DFT results

tetragonal BaAgSn in P4/nmm, (100) surface plane, 9.7 Å thick film
functional: PBEsol+SOC
electronic DOS in a window of about ±0.2 eV centered on the Fermi energy: 0.749 states/eV per atom

V5Cr4 in I4/mmm, (110) surface, 12.3 Å film
functional: r2SCAN
avg. NN distance rNN: 2.454 Å
geometric slab thickness excluding atomic radii: 10.15 Å
shortest interatomic distance d_min: 2.436 Å

trigonal BaMnP2Se8 in P-3
functional: r2SCAN
largest on-site spin moment: 3.449 μ_B

tetragonal MoRhPt in I4mm, (110) surface plane, 7.7 Å thick film
functional: r2SCAN
surface energy σ: 2.7 J/m2

Ca3PtAl3Sn2, slab cut parallel to the (10-10) plane, ca. 12 Å thick, in the ordered crystal's own setting, outermost Ca sites occupied by Sr
functional: HSE06
calculated bandgap: 0.0 eV

BaSrInGaO5 in Cm
functional: PBEsol
remark: doubtful
orientationally averaged effective hole mass (harmonic average): 0.712 m_0

cubic Fe11Si5 in Pm-3m
functional: WC
electronic DOS in a window of about ±0.4 eV centered on the Fermi energy: 0.779 states/eV per atom
near-EF spin polarization: 40.76 %
largest on-site spin moment: 2.479 μ_B

tetragonal Pt8Ag in I4/mmm, neutral B_{i}, simulation box of 27 atoms
functional: r2SCAN
electronic DOS in a window of about ±0.4 eV centered on the Fermi energy: 0.986 states/eV per atom

tetragonal Cu2CdGeTe4 in I-42m, Ni_{Cu}, on 1 of 8 sublattice sites
functional: PBEsol
calculated HOMO-LUMO gap: 0.000 eV

MgSe2 in C2/m, (100) surface, 9.2 Å film
functional: PBEsol
avg. NN distance rNN: 2.519 Å
geometric slab thickness excluding atomic radii: 7.071 Å
shortest interatomic distance d_min: 2.418 Å

rhombohedral Al6C3N2 in R-3m, Pb_{Al} (next to 3 C), on 1 of 18 sublattice sites
functional: PBEsol
substitutional energy: 5.0 eV

orthorhombic LaYAuSi3 in Fmmm, Cd_{Au}, on 1 of 4 sublattice sites
functional: PBEsol
electronic DOS in a window of about ±0.4 eV centered on the Fermi energy: 0.350 states/eV per atom

tetragonal Ti3GaC in P4/mbm
functional: mBEEF
electronic DOS in a window of about ±0.2 eV centered on the Fermi energy: 0.582 states/eV per atom

Sc3Sb2Te in C2/m, (010) surface, 12.3 Å film
functional: PBEsol
electronic DOS in a window of about ±0.2 eV centered on the Fermi energy: 0.666 states/eV per atom

URuGa in P-62m, (10-10) surface, 17.4 Å film
functional: BEEF-vdW
remark: doubtful: it includes the strain energy of another functional's geometry
surface energy σ: 1.6 J/m2

L21 Co2MnGa, Cu_{Mn}, on 1 of 8 sublattice sites
functional: r2SCAN
electronic DOS in a window of about ±0.4 eV centered on the Fermi energy: 0.685 states/eV per atom
near-EF spin polarization: -14.54 %
net spin magnetic moment per cell: 37.51 μ_B
largest on-site spin moment: 3.194 μ_B

BaSr2CaSb2O in I4mm
functional: r2SCAN
orientationally averaged effective hole mass (harmonic average): 0.314 m_0
GH: 24.04 GPa
Young's modulus E in the Hill approximation: 59.19 GPa
C11: 82.91 GPa
C12: 21.64 GPa
C13: 21.88 GPa

tetragonal MgTl2SiTe4 in I-42m
functional: PET-OMAD-S (machine-learned potential)
C44: 10.47 GPa
Poisson's ratio (Voigt–Reuss–Hill average): 0.285
longitudinal wave velocity of the polycrystalline aggregate: 2.379 km/s
polycrystalline shear wave velocity: 1.305 km/s
Debye temperature (elastic): 139.1 K

tetragonal ordered NbGa1.5Al1.5 in P-4m2, neutral Vac_{Ga} (site 3 of 3), 32-atom cell, chemical potentials of the pure elements
functional: rSCAN
remark: doubtful: it includes the strain energy of another functional's geometry
E_f: 2.3 eV

tetragonal PuPd2Si2 in I4/mmm, (100) surface plane, 6.1 Å thick film
functional: MACE-MPA-0 (machine-learned potential)
remark: not the ground state
surface energy σ: 1.3 J/m2

orthorhombic Y2PtPd5 in Pbam, neutral Pt_{Y}, simulation box of 32 atoms
functional: HISS
electronic DOS in a window of about ±0.4 eV centered on the Fermi energy: 0.309 states/eV per atom

tetragonal HfRhPtZn in I-4m2
functional: r2SCAN
electronic DOS in a window of about ±0.4 eV centered on the Fermi energy: 0.279 states/eV per atom

trigonal BaTlO6I in P312, neutral Cu_{i}, 27-atom cell, chemical potentials of the pure elements
functional: r2SCAN+D3(BJ)-ATM
remark: doubtful: a label or description may not fit the structure that was computed
E_f: 0.5 eV

monoclinic NbMnRu2 in C2/m
functional: PBEsol
electronic DOS in a window of about ±0.4 eV centered on the Fermi energy: 0.664 states/eV per atom
near-EF spin polarization: 24.16 %
largest on-site spin moment: 3.279 μ_B